Computed values

Within HSE, ordered CdGe0.5Si0.5P2 (I-4) is found to have a calculated least direct gap of 2.08 eV. Within r²SCAN, the (101) surface of MoPt (Pmma) is found to have a work function of 4.38 eV. calcium zinc arsenate hydroxide (P212121) was studied in DD-RSH-CAM with spin-orbit coupling, where its calculated excess of the least direct gap over the band gap by DD-RSH-CAM equals 0.00 eV. Cs8NaAu6 (R-3) was studied in r²SCAN, where its magnetic moment equals 0.00 μB per atom.